HSE06 (relaxed in HSE06) run on Cl occupying the oxygen site in a-InGaZnO4, at an O site originally bonded to Zn at 1.97 Å, Ga at 2.01 Å, In at 2.11 Å, In at 2.54 Å (remark: a learned potential made the glass; not checked against measurements; one site in one model) finished: energy of reaction of ½Cl2 with the oxygen vacancy of charge 0 to give a filled site of charge +1 (Fermi level at the bottom of the conduction band, negative if energetically favourable) = -1.76 eV, energy of reaction of ½Cl2 with the oxygen vacancy of charge +2 to give a filled site of charge +1 (Fermi level at the bottom of the conduction band, negative if energetically favourable) = -2.27 eV